compound & space group & case & method & remark & result & experiment \\
\hline
interstitially incorporated O$_2$ molecule in amorphous indium-gallium oxide (In:Ga molar ratio of 1:1) & - & E$_F$ at the CBM, relative to O$_2$ gas & DD-PBE0 & a learned potential made the glass; not checked against measurements, and a related check on crystals missed; without dispersion & standard deviation over sites beside voids of the formation energy (charge 0) 0.42 eV; standard deviation over sites beside voids of the formation energy (charge -1) 0.26 eV; standard deviation over sites beside voids of the formation energy (charge -2) 0.55 eV & - \\
a-SiO$_2$ (4.1 OH/nm²) & - & surface O atom (bonded to Si, and to Zr of the adsorbate; 0.5 Å below the adsorbate-free surface's top heavy atom; one of 2 alike) beside the adsorbed product of the step O-H* + O-ZrCl3* → (O)2ZrCl2* + HCl (earlier: ZrCl4 binds at O-H and loses Cl as HCl), surface concentration Γ = 0.69 nm⁻² & HSE06 ΔSCF on r²SCAN+rVV10 geometries & its lab check passed, but had no case like this; one small patch, and a learned potential made the glass; the surface is metastable, as it has a lower form; the product may have lower forms & core-level O 1s binding energy (from the vacuum level of the adsorbate-free surface, calibrated to one measured line) 537.52 eV; core-level O 1s binding-energy shift (relative to the substrate's own line) -0.65 eV & - \\
Si3Ge (P-4m2) with Al on 2.08% of the Ge sites (2.5×10²⁰ cm⁻³) & - & ordered alloy, periodic array of neutral dopants, at the undoped r2SCAN lattice, no spin-orbit coupling & r²SCAN & not checked against measurements & Fermi level below the valence band edge (undoped host with as many holes in rigid bands) 0.147 eV; density of states at the Fermi level (undoped host with as many holes in rigid bands) 2.9e+21 per eV per cm³ & - \\
NH$_2$OH + SiH(SiH$_3$)$_3$ reaction yielding Si(ONH$_2$)(SiH$_3$)$_3$ + H$_2$ in water & - & in pure water, 1 M undissociated molecules, continuum solvation only & DLPNO-CCSD(T)/CBS//B3LYP-D4 plus ωB97M-V/SMD solvation & checked against only a few measurements & Gibbs energy of reaction at 25 °C -29.8 kJ/mol & - \\
amorphous silicon nitride with 20 at.% incorporated H (SiN:H, simulated as Si$_{44}$N$_{62}$H$_{26}$) & - & one NO molecule, min.-energy site, 1 cell, d(center–nearest atom) = 2.05 Å in pristine glass, min. contact d(N···H) = 2.15 Å & PBE0-D3(BJ) on r²SCAN+rVV10 geometries & not checked against measurements; the glass is a bond-switching model; the search can miss sites where the gas takes an electron or reacts & solution energy (from the free gas, negative if bound) 0.07 eV & - \\
fluorinated m-HfO$_2$(-111) slab with 18.3 F atoms per nm² of surface & - & O atom (bonded to Ru; one of 3 alike) of intact adsorbed RuO4, surface concentration Γ = 0.76 nm⁻² & PBEsol ΔSCF on r²SCAN+rVV10 geometries & its lab check passed, but had no case like this; the surface is metastable, as it has a lower form; a bond of the surface opens; less sure, as electrons probably drifted into a level that the hole pulls down & core-level O 1s binding energy (from the vacuum level of the adsorbate-free surface, calibrated to one measured line) 539.07 eV; core-level O 1s binding-energy shift (relative to the substrate's own line) 1.24 eV & - \\
HfBr4 adsorbed on Co(0001), with a full layer of H in fcc hollows & - & coverage 1.19 per nm², intact & rev-vdW-DF2 & not checked against measurements & adsorption energy (negative if bound) -0.48 eV & - \\
Mo on B's site in free-standing monolayer h-BN & - & - & HSE06 & the conduction band edge is a weakly bound state; such values missed their lab check & transition level below conduction band (+1/0) 4.89 eV & - \\
diamond cubic Si & - & substitutional Nb dopant (NbSi), net spin moment: 1 μB for charge 0, 2 μB for charge -1 & HSE06 & - & transition level above valence band (0/-1) 0.65 eV; transition level below conduction band (0/-1) 0.49 eV & Si (Fd-3m): defect level below the conduction band 0.28 eV (for Nb, acceptor, Nb implanted, junction space-charge techniques) \\
the gas-phase ion-pair formation e⁻ + Ti(iPr)Cl3 → Ti(iPr)Cl2⁺ + Cl⁻ + e⁻ & - & - & r²SCAN-D4//ωB97X-D3(BJ) & not checked against measurements & thermochemical threshold energy at 0 K 8.15 eV & - \\
amorphous InGaZnO4 of low density (5.24 g/cm³) & - & O atom (bonded to 2 Ga and 1 Zn at 1.79 to 1.91 Å), defect-free, quenched sample 3 & r²SCAN & such values missed their lab check; a learned potential made the glass & quadrupole coupling C_Q of ¹⁷O 3.62 MHz; field-gradient asymmetry η 0.33 & - \\
In-Ga-Zn oxide (amorphous, 1:2:1 metal atomic ratio) & - & O atom (bonded to 2 In, 1 Ga and 1 Zn; 3.15 Å from the defect) at an O vacancy holding one H (charge -1; as H on metal; the missing O was bonded to 1 In, 1 Ga and 1 Zn; nearest metals Ga at 1.7 Å, In at 2.1 Å, Zn at 2.5 Å, Ga at 2.9 Å and Ga at 3.1 Å) & r²SCAN & such values missed their lab check; a learned potential made the glass; it may ionize in a larger cell; metals trap two of the electrons, and in HSE06 such forms are almost never as stable as charge +1 & quadrupole coupling C_Q of ¹⁷O -2.18 MHz; field-gradient asymmetry η 0.60 & - \\
pristine Si$_{0.5}$Ge$_{0.5}$(100) with tilted dimers in a p(2×2) arrangement & - & reaction B2H6 → B2H5* + H*, surface cell area 1.22 nm² & rev-vdW-DF2//r²SCAN+rVV10 & r2SCAN+rVV10 missed its lab check on barriers; a lower path may exist; one random arrangement of the alloy; other bonds change too & activation barrier (from the adsorbed state) 0.20 eV; transition-state energy (relative to the separated reactants) -0.15 eV & - \\
the gas-phase dissociation Ge(NMe2)3 → Ge(NMe2)2 + NMe2 & - & - & PBE0-D3(BJ)//ωB97X-D3(BJ) & not checked against measurements & bond dissociation energy at 0 K 1.06 eV & - \\
TiN & Fm-3m & in compression along [110], other stresses relaxed & r²SCAN & - & Young's modulus (at small strain) 484 GPa & - \\
antipolar orthorhombic Pbca ZrO$_2$ with a barium cation fraction of 3.12% and a compensating oxygen-vacancy concentration of 1.56% of O sites & - & cell and ions relaxed to zero stress, single Zr$_{31}$BaO$_{63}$ SQS cell & LDA & not checked against measurements & calculated band gap (counting any defect levels) 3.73 eV & - \\
Si-Ge bond breaking by F⁻(aq) in SiGe modeled as a SiF$_3$-GeH$_3$ cluster & - & 3 extra explicit H2O, [etchant] = 1 M, associative pathway & r²SCAN-D4/SMD//B3LYP-D4 & this method missed its lab check; ωB97M-V's barriers for Ge and SiGe are far above those from measured etch rates & Gibbs energy barrier at 25 °C (largest rise from the reactants or any minimum reached first) 43.9 kJ/mol; log10 of the Eyring rate per bond in s⁻¹ (25 °C, 1 mol/L of etchant) 5.1 & - \\
In-Ga-Zn oxide (amorphous, 3:1:2 metal atomic ratio) & - & O atom (bonded to 3 In and 1 Zn; to 2 In and 1 Zn without the defect; 2.83 Å from the defect) at interstitial H (charge +1; as a hydroxyl; nearest metals Zn at 2.2 Å, Ga at 2.5 Å, Ga at 2.8 Å, Zn at 2.8 Å and In at 3.0 Å) & r²SCAN & not checked against measurements; a learned potential made the glass; without the cell's charged background, about 0.2 eV higher per unit of positive charge; with the core hole its sign may differ & initial-state O 1s binding-energy shift (relative to its element's mean in the defect-free film) 0.55 eV; initial-state O 1s binding-energy shift (relative to the same atom without the defect) 0.83 eV & - \\
Zr-doped anatase TiO$_2$ (4 Zr replacing Ti per 8 f.u.) & - & single stress-free SQS cell, P21, axes as in undistorted anatase, a ≤ b & PBEsol on r²SCAN+rVV10 geometries & not checked against measurements & mean Born effective charge of Zr along a 5.71 e; mean Born effective charge of Zr along b 5.71 e; mean Born effective charge of Zr along c 5.47 e; mean Born effective charge of Ti along a 6.09 e; mean Born effective charge of Ti along b 6.09 e; mean Born effective charge of Ti along c 5.12 e & - \\
asymmetric 48.9° grain boundary (1 -4 0)/(-10 -2 7) (Σ51) in bcc Mo & - & - & LAK + Landauer transport & the same calculation in r2SCAN missed its lab check & specific resistance 1.07 fΩ m²; mean electron reflection probability (incident from the (1 -4 0) grain) 56.5 %; mean electron reflection probability (incident from the (-10 -2 7) grain) 54.4 %; Landauer conductance per area 0.5202 ×10¹⁵ S/m² & - \\
CuAl$_2$ & I4/mcm, tetragonal & free-standing wire, 0.48 nm across and running along [001],, 6-atom Al$_4$Cu$_2$ repeat unit & r²SCAN & - & calculated band gap 0.04 eV & undoped CuAl2 (CuAl2 type, I4/mcm): band gap 0 eV (a metal, no gap) \\
gas-phase dissociation CoEt(CO)3 → Co(CO)3 + C2H5 & - & - & PBE0-D3(BJ)//ωB97X-D3(BJ) & not checked against measurements; the double hybrid and the other functionals disagree & bond dissociation energy at 0 K 1.64 eV & - \\
gaseous ZnH(CF3) & - & name: hydrido(trifluoromethyl)zinc & binary-encounter-Bethe (BEB) theory on Hartree-Fock orbitals with an ωB97M-V threshold & not checked against measurements & total electron-impact ionization cross section at 12 eV 0.0809 Å²; total electron-impact ionization cross section at 15 eV 0.439 Å²; total electron-impact ionization cross section at 20 eV 1.26 Å²; total electron-impact ionization cross section at 30 eV 3.33 Å²; total electron-impact ionization cross section at 50 eV 5.72 Å²; total electron-impact ionization cross section at 70 eV 6.75 Å² & - \\
a-AlOF & - & reaction AlCl* + F* + SiCl4(g) → AlCl2* + SiFCl3(g) at a top Al atom (originally bonded to 4 F and 2 O), rebuilt surface, 1.39 nm² simulation cell & ωB97M-V//r²SCAN+rVV10 & not checked against measurements; a state may be metastable; one site of one small amorphous model & reaction energy of the ligand's uptake -0.12 eV & - \\
neutral Mg atom interacting with a neutral Pd atom in vacuum & - & lowest-lying state found, unrestricted orbitals & scalar-relativistic MP2 & unlike r2SCAN's & net number of unpaired spins (0.45 Å apart) 0.00 & - \\
amorphous SiO2 with one OH group to six Si (modelled as Si36O75H6) & - & reaction Si-O + H2 → Si-H + H-O of one molecule with one Si-O bond, at one 1.64 Å bond picked for a low transition state, with the attacked Si bonded to 4 O, and the leaving O to 2 Si at an angle of 120° to the bond, before the molecule comes & r²SCAN+rVV10 & the glass is a bond-switching model & Bader charge of the attacked Si 3.26 e; Bader charge of the leaving O -1.62 e & - \\
In-Ga-Zn oxide (amorphous, 2:1:3 metal atomic ratio) & - & Zn atom (bonded to 5 O; to 4 O without the defect; 3.00 Å from the defect) at interstitial H (charge -1; as a hydroxyl; nearest metals Zn at 2.3 Å, Zn at 2.4 Å, Zn at 2.5 Å, In at 2.5 Å and Zn at 2.7 Å) & r²SCAN & such values missed their lab check; a learned potential made the glass; it may ionize in a larger cell; metals trap two of the electrons, and in HSE06 such forms are almost never as stable as charge +1; includes a lasting rearrangement of the glass; the sign means little, as η is near 1 & quadrupole coupling C_Q of ⁶⁷Zn 14.3 MHz; field-gradient asymmetry η 0.92 & - \\
gas-phase reaction WF6(CO) → WF6 + CO & - & - & PBE0-D3(BJ) & a ligand is only loosely held & W-C distance to the leaving ligand in the reactant 4.109 Å; total Wiberg-Mayer bond order to the leaving ligand 0.00; Bader charge on the leaving ligand in the reactant 0.01 e; electronic dissociation energy to unrelaxed fragments 5 kJ/mol & - \\
gaseous IrI3 & - & 10 Pa in 100 Pa of N2 & unimolecular rate theory on CCSD(T)//PBE0-D3(BJ) & the same calculation in ωB97M-V missed its lab check on main-group rates; the program warned about an electronic state; a ground state's spin is unsure; spin-orbit coupling is treated only roughly & log10 of an upper bound on the total one-step unimolecular decomposition rate in s⁻¹ (100 °C) -3.8; log10 of an upper bound on the total one-step unimolecular decomposition rate in s⁻¹ (200 °C) -0.8; log10 of an upper bound on the total one-step unimolecular decomposition rate in s⁻¹ (300 °C) 1.0; log10 of an upper bound on the total one-step unimolecular decomposition rate in s⁻¹ (400 °C) 2.2; temperature at which an upper bound on the total one-step unimolecular decomposition rate reaches 0.01 s⁻¹ 155 °C & - \\
pristine NiAl(110) & - & Cl atom (bonded to W) of intact adsorbed WCl5, surface concentration Γ = 1.08 nm⁻² & r²SCAN on r²SCAN+rVV10 geometries & - & Bader charge of Cl (ground state) -0.51 e & - \\
the reaction N(CH3)2* → CH3NCH2* + H* on Al/Co-terminated CoAl(110) & - & - & rev-vdW-DF2 & this method missed its lab check & activation barrier from the adsorbed reactant 0.30 eV & - \\
bare Cu(100) & - & MoOCl4 adsorbed, 1.01 nm² cell & transition-state theory on rev-vdW-DF2//r²SCAN+rVV10 & this method missed its lab check on desorption; a structure isn't fully relaxed & Arrhenius activation energy of molecular desorption (250 °C) 2.70 eV; log10 of the rate constant of molecular desorption in s⁻¹ (150 °C) -14.7; log10 of the rate constant of molecular desorption in s⁻¹ (250 °C) -8.6; log10 of the rate constant of molecular desorption in s⁻¹ (350 °C) -4.4; log10 of the rate constant of molecular desorption in s⁻¹ (450 °C) -1.4 & - \\